Simulation summary

[r2SCAN] Ti-Ta-Sn compound Ti2TaSn (P4/mmm, no. 123): phonon-induced electrical resistivity parallel to the basal plane at 300 K = 28.57 μΩ-cm, phonon-induced electrical resistivity in the c direction at 300 K = 30.26 μΩ-cm, electron-phonon interaction constant lambda = 0.366, electronic MFP λ_e (T = 300 K) = 5.076 nm
[r2SCAN] Rh-Pd-Zn compound Rh2PdZn3 (P4/mmm, no. 123), +1% biaxial strain in the (100) plane: DOS within ~0.2 eV of E_F = 0.373 states/eV per atom, total energy per atom referenced to zero strain = 1.730 meV per atom, average in-plane normal stress (+ tensile, − compressive) = 2.093 GPa
[PET-MAD-S 1.6 (machine-learned potential)] K2RbYI6 (R3): bulk modulus B_0 = 11 GPa
[HSE06] mercury aluminum selenide (HgAl2Se2) (R-3m, no. 166), on the lattice of HgGa2Se2: average nearest-neighbour interatomic distance = 2.721 Å, mean distance d_avg of the 4 nearest atoms from the Al site = 2.483 Å
[HSE06] Cd5Se3Te2 (R3m, no. 160) (remark: without LO-TO splitting): highest optical phonon frequency at Γ = 194 cm^-1
[optB88-vdW] CdAlIr4Sr4Si2 (I4mm, no. 107): DOS within ~0.4 eV of E_F = 0.425 states/eV per atom
[PBEsol] tantalum aluminum silicide (Ta2Al3Si) (Fmmm, no. 69): E_form = 0.02 eV per atom
[HSE06] CdHgZn2TeSe3 (Cm): volume = 27.5 Å³ per atom